Calculated properties

formula	symmetry	theory	result
ScZrW₄	F4̄3m, cubic	r2SCAN meta-GGA	Sc 3d partial density of states at the Fermi level per eV per Sc atom 0.62; Zr 4d partial density of states at the Fermi level per eV per Zr atom 0.81; W 5d partial density of states at the Fermi level per eV per W atom 0.40
YTi₂Al₂₀	Fd3̄m, cubic	r2SCAN meta-GGA	Y 4d partial density of states at the Fermi level per eV per Y atom 0.36; Ti 3d partial density of states at the Fermi level per eV per Ti atom 0.50; Al 3p partial density of states at the Fermi level per eV per Al atom 0.18
Sr₃Ag₂In₉	Immm, orthorhombic	r2SCAN meta-GGA	Sr 4d partial density of states at the Fermi level per eV per Sr atom 0.26; Ag 4d partial density of states at the Fermi level per eV per Ag atom 0.036; In 5s partial density of states at the Fermi level per eV per In atom 0.048; In 5p partial density of states at the Fermi level per eV per In atom 0.20
Ta₂WSeS₅	Cm, monoclinic	r2SCAN+rVV10	Ta 5d partial density of states at the Fermi level per eV per Ta atom 1.06; W 5d partial density of states at the Fermi level per eV per W atom 1.19; Se 4p partial density of states at the Fermi level per eV per Se atom 0.20; S 3p partial density of states at the Fermi level per eV per S atom 0.18
YbIrSn	P6̄2m, hexagonal	r2SCAN meta-GGA	Yb 5d partial density of states at the Fermi level per eV per Yb atom 0.27; Yb 4f partial density of states at the Fermi level per eV per Yb atom 1.48; Ir 5d partial density of states at the Fermi level per eV per Ir atom 0.47; Sn 5s partial density of states at the Fermi level per eV per Sn atom 0.031; Sn 5p partial density of states at the Fermi level per eV per Sn atom 0.44
LuPdGe	Imm2, orthorhombic	r2SCAN meta-GGA	Lu 5d partial density of states at the Fermi level per eV per Lu atom 0.38; Lu 4f partial density of states at the Fermi level per eV per Lu atom 0.002; Pd 4d partial density of states at the Fermi level per eV per Pd atom 0.19; Ge 4s partial density of states at the Fermi level per eV per Ge atom 0.016; Ge 4p partial density of states at the Fermi level per eV per Ge atom 0.34
TbCuGe	P6₃mc, hexagonal	r2SCAN meta-GGA	Tb 5d partial density of states at the Fermi level per eV per Tb atom 0.41; Cu 3d partial density of states at the Fermi level per eV per Cu atom 0.066; Ge 4s partial density of states at the Fermi level per eV per Ge atom 0.004; Ge 4p partial density of states at the Fermi level per eV per Ge atom 0.10
La3Rh6Ge5	Pmmn	r2SCAN meta-GGA	La 5d partial density of states at the Fermi level per eV per La atom 0.48; La 4f partial density of states at the Fermi level per eV per La atom 0.067; Rh 4d partial density of states at the Fermi level per eV per Rh atom 0.34; Ge 4s partial density of states at the Fermi level per eV per Ge atom 0.031; Ge 4p partial density of states at the Fermi level per eV per Ge atom 0.29
Ni₅GaB	P4/mmm, tetragonal	r2SCAN meta-GGA	Ni 3d partial density of states at the Fermi level per eV per Ni atom 0.77; Ga 4s partial density of states at the Fermi level per eV per Ga atom 0.078; Ga 4p partial density of states at the Fermi level per eV per Ga atom 0.16; B 2p partial density of states at the Fermi level per eV per B atom 0.25
WRh₃Ir₂	Pmmn, orthorhombic	r2SCAN meta-GGA	W 5d partial density of states at the Fermi level per eV per W atom 0.47; Rh 4d partial density of states at the Fermi level per eV per Rh atom 1.03; Ir 5d partial density of states at the Fermi level per eV per Ir atom 0.87
Ag2Au2Ge	C2/m	r2SCAN meta-GGA	Ag 4d partial density of states at the Fermi level per eV per Ag atom 0.040; Au 5d partial density of states at the Fermi level per eV per Au atom 0.089; Ge 4s partial density of states at the Fermi level per eV per Ge atom 0.065; Ge 4p partial density of states at the Fermi level per eV per Ge atom 0.44
Sc₆RuCu₅	Cmmm, orthorhombic	r2SCAN meta-GGA	Sc 3d partial density of states at the Fermi level per eV per Sc atom 0.80; Ru 4d partial density of states at the Fermi level per eV per Ru atom 0.35; Cu 3d partial density of states at the Fermi level per eV per Cu atom 0.13
Fe₃Co₅	Cmmm, orthorhombic	r2SCAN meta-GGA	Fe 3d partial density of states at the Fermi level per eV per Fe atom 0.50; Co 3d partial density of states at the Fermi level per eV per Co atom 0.61
Cu₅ZnGa₂	P4/mmm, tetragonal	r2SCAN meta-GGA	Cu 3d partial density of states at the Fermi level per eV per Cu atom 0.083; Zn 3d partial density of states at the Fermi level per eV per Zn atom 0.009; Ga 4s partial density of states at the Fermi level per eV per Ga atom 0.069; Ga 4p partial density of states at the Fermi level per eV per Ga atom 0.38
Mn₂Ni₅As₃	Cmc2₁, orthorhombic	r2SCAN meta-GGA	Mn 3d partial density of states at the Fermi level per eV per Mn atom 0.39; Ni 3d partial density of states at the Fermi level per eV per Ni atom 0.59; As 4s partial density of states at the Fermi level per eV per As atom 0.040; As 4p partial density of states at the Fermi level per eV per As atom 0.32
LaIrGa	P6₃/mmc, hexagonal	r2SCAN meta-GGA	La 5d partial density of states at the Fermi level per eV per La atom 0.67; La 4f partial density of states at the Fermi level per eV per La atom 0.081; Ir 5d partial density of states at the Fermi level per eV per Ir atom 0.44; Ga 4s partial density of states at the Fermi level per eV per Ga atom 0.054; Ga 4p partial density of states at the Fermi level per eV per Ga atom 0.54